Task: estimate the PBEsol result for Y3Cu4Ga4 (space group Immm, no. 71).
Answer: DOS within ~0.4 eV of E_F 0.606 states/eV per atom

Q: What does AM05 give for AuAl7 (space group Fm-3m, no. 225) (remark: doubtful)?
A: The DOS within ~0.4 eV of E_F is 0.371 states/eV per atom.

Q: What does PBEsol give for Sn2GeSi (space group Pm, no. 6)?
A: The DOS within ~0.4 eV of E_F is 0.098 states/eV per atom.

Task: estimate the r2SCAN+SOC result for Ti substituting for Hf (6-fold site) in Hf5Si4 (space group P41212) (1 in 20).
Answer: DOS within ~0.4 eV of E_F 0.489 states/eV per atom

Task: estimate the HSE06 result for Hf4BN3 (space group Pm-3m, no. 221).
Answer: DOS within ~0.4 eV of E_F 0.231 states/eV per atom

Q: What does AM05 give for AuAgPd2In2 (space group Cm, no. 8)?
A: The DOS within ~0.4 eV of E_F is 0.351 states/eV per atom.

Q: What does r²SCAN give for BaCaPt2Ga2 (space group P-3m1, no. 164)?
A: The DOS within ~0.4 eV of E_F is 0.554 states/eV per atom.

Q: What does sX-LDA give for MgSc2Zr (space group P4/mmm, no. 123)?
A: The DOS within ~0.4 eV of E_F is 0.917 states/eV per atom.

Task: estimate the r²SCAN result for substitutional Au on the Ni site (site 3 of 4) in CoPdNi (space group P3m1, no. 156) (doped with 8.33% gold).
Answer: DOS within ~0.4 eV of E_F 0.997 states/eV per atom, near-E_F spin polarization -65.11 %, total magnetization of the cell 34 Bohr magnetons and largest on-site spin moment 2.030 Bohr magnetons

Q: What does r²SCAN give for substitutional Li on the Ga site in TiMo2GaC2 (space group P63/mmc, no. 194) (1-in-8 replacement)?
A: The DOS within ~0.4 eV of E_F is 0.393 states/eV per atom.

Task: estimate the r²SCAN result for MoCS (space group Cmc21, no. 36).
Answer: DOS within ~0.4 eV of E_F 0.208 states/eV per atom

Q: What does HSEsol give for a neutral N vacancy defect (site 4 of 5) in Hf2Nb4CN5 (space group P3m1, no. 156) (48-atom host supercell)?
A: The DOS within ~0.4 eV of E_F is 0.294 states/eV per atom.